{"formula": "NdGaSb2", "sg": "I-42d", "xc": "r²SCAN+rVV10", "D_calc [g cm⁻³]": 7.19, "formation energy with respect to competing phases [meV per atom]": 44, "DOS at the Fermi level [per eV per atom]": 0.22, "observed": "NdGaSb2 (tetragonal, I41/amd): density = 7.209 g/cm³ (single crystal, calculated from X-ray cell)"}
{"formula": "PbSc2Te4", "sg": "C2/m", "xc": "r²SCAN", "D_calc [g cm⁻³]": 5.80, "cohesive energy [eV per atom]": 4.00}
{"formula": "Hf3GaO", "sg": "Cmcm", "xc": "GGA-PBEsol", "D_calc [g cm⁻³]": 12.95, "formation energy with respect to competing phases [meV per atom]": 14, "DOS at the Fermi level [per eV per atom]": 0.47}
{"formula": "La2C", "sg": "P4/mmm", "case": "no spin", "xc": "rev-vdW-DF2", "D_calc [g cm⁻³]": 6.24, "DOS at the Fermi level [per eV per atom]": 0.871}
{"formula": "CaMg(AsO4)(OH)", "sg": "P212121", "xc": "r²SCAN", "D_calc [g cm⁻³]": 3.71, "formation energy with respect to competing phases [meV per atom]": -18, "cohesive energy [eV per atom]": 4.88, "observed": "density = 3.73 g/cm³ (adelite, measured specific gravity)"}
{"formula": "Co3Ni5", "sg": "P2/m", "xc": "r²SCAN", "D_calc [g cm⁻³]": 9.22, "formation energy with respect to competing phases [meV per atom]": 17, "cohesive energy [eV per atom]": 4.68, "DOS at the Fermi level [per eV per atom]": 0.89}
{"formula": "Y5Bi4Se", "sg": "I4/m", "xc": "r²SCAN+rVV10", "D_calc [g cm⁻³]": 7.61, "formation energy with respect to competing phases [meV per atom]": 9, "cohesive energy [eV per atom]": 4.77, "DOS at the Fermi level [per eV per atom]": 0.23}
{"formula": "GaAl2P3", "sg": "P3m1", "xc": "r²SCAN+rVV10", "D_calc [g cm⁻³]": 2.95, "formation energy with respect to competing phases [meV per atom]": 2, "cohesive energy [eV per atom]": 4.18}
{"formula": "Ca4Se3", "sg": "R-3m", "xc": "rev-vdW-DF2", "D_calc [g cm⁻³]": 3.32, "formation energy with respect to competing phases [meV per atom]": 48, "DOS at the Fermi level [per eV per atom]": 0.18}
{"formula": "zinc-blende beryllium polonide", "sg": "F-43m", "xc": "r²SCAN+rVV10", "D_calc [g cm⁻³]": 7.25, "formation energy with respect to competing phases [meV per atom]": -105, "cohesive energy [eV per atom]": 3.28, "observed": "density = 7.3 g/cm³ (sphalerite)"}
{"formula": "K2Te", "sg": "Fm-3m", "xc": "r²SCAN+rVV10", "D_calc [g cm⁻³]": 2.55, "formation energy with respect to competing phases [meV per atom]": -159, "cohesive energy [eV per atom]": 2.65, "observed": "density = 2.51 g/cm³ (fluorite, X-ray), cohesive energy = 2.52 eV per atom (heats of formation)"}
{"formula": "sodium hexabromorhenate", "sg": "P2_1/c", "xc": "r²SCAN+rVV10", "D_calc [g cm⁻³]": 4.83, "formation energy with respect to competing phases [meV per atom]": -27, "cohesive energy [eV per atom]": 3.15}
{"formula": "silicon pyrophosphate", "sg": "P6_3/m", "xc": "r²SCAN+rVV10", "D_calc [g cm⁻³]": 2.93, "formation energy with respect to competing phases [meV per atom]": 12, "cohesive energy [eV per atom]": 5.73, "observed": "SiP2O7 (AIII, monoclinic, P21/c): density = 3.046 g/cm³ (single crystal, X-ray density, X-ray diffraction)"}
{"formula": "gallium(III) arsenide", "sg": "I4/mmm", "xc": "r²SCAN", "D_calc [g cm⁻³]": 6.00, "formation energy with respect to competing phases [meV per atom]": 467, "cohesive energy [eV per atom]": 2.84, "DOS at the Fermi level [per eV per atom]": 0.38, "observed": "GaAs (F-43m): cohesive energy = 3.26 eV per atom (bulk 3D crystal); GaAs (cubic, F-43m): density = 5.32 g/cm³ (298 K)"}
{"formula": "Sr2IrCu", "sg": "R3m", "xc": "optB86b-vdW", "D_calc [g cm⁻³]": 5.92, "formation energy with respect to competing phases [meV per atom]": 21, "DOS at the Fermi level [per eV per atom]": 0.47}
{"formula": "MgSiO3", "sg": "Pbca", "xc": "r²SCAN", "D_calc [g cm⁻³]": 3.21, "formation energy with respect to competing phases [meV per atom]": -6, "cohesive energy [eV per atom]": 6.05, "observed": "density = 3.21 g/cm³ (enstatite, theoretical density)"}
{"formula": "VCrAs2", "sg": "Pmc2_1", "xc": "r²SCAN", "D_calc [g cm⁻³]": 6.41, "formation energy with respect to competing phases [meV per atom]": -2, "cohesive energy [eV per atom]": 4.01, "DOS at the Fermi level [per eV per atom]": 0.11}
{"formula": "KScTe4", "sg": "P4/nbm", "xc": "r²SCAN", "D_calc [g cm⁻³]": 5.07, "formation energy with respect to competing phases [meV per atom]": 34, "cohesive energy [eV per atom]": 3.28}
{"formula": "ZnBeTe2", "sg": "P-4m2", "xc": "r²SCAN+rVV10", "D_calc [g cm⁻³]": 5.43, "formation energy with respect to competing phases [meV per atom]": 18, "cohesive energy [eV per atom]": 3.12}
{"formula": "TlCuF6", "sg": "R-3", "xc": "r²SCAN+U", "D_calc [g cm⁻³]": 6.16, "formation energy with respect to competing phases [meV per atom]": 11}
{"formula": "Sc3AsS2", "sg": "Immm", "xc": "r²SCAN", "D_calc [g cm⁻³]": 4.07, "formation energy with respect to competing phases [meV per atom]": 7, "cohesive energy [eV per atom]": 5.43, "DOS at the Fermi level [per eV per atom]": 0.46}
{"formula": "Pb2ZrTiO6", "sg": "R3", "xc": "r²SCAN", "D_calc [g cm⁻³]": 7.98, "formation energy with respect to competing phases [meV per atom]": 31, "cohesive energy [eV per atom]": 5.92}
{"formula": "K2Ce2S5", "sg": "Cmce", "xc": "r²SCAN+rVV10", "D_calc [g cm⁻³]": 3.83, "formation energy with respect to competing phases [meV per atom]": 41, "cohesive energy [eV per atom]": 4.78}
{"formula": "Cu8In", "sg": "P-31m", "xc": "r²SCAN", "D_calc [g cm⁻³]": 9.18, "formation energy with respect to competing phases [meV per atom]": 41, "cohesive energy [eV per atom]": 3.70, "DOS at the Fermi level [per eV per atom]": 0.30}